DFT results

vdW-DF2 run on O2 on the W-ended clean WC(0001) slab, undissociated, 1.14 molecules/nm² (remark: at best metastable, as a reacted form is lower in r2SCAN+rVV10) finished: closest bonding distance of adsorbate O to surface W = 1.90 angstrom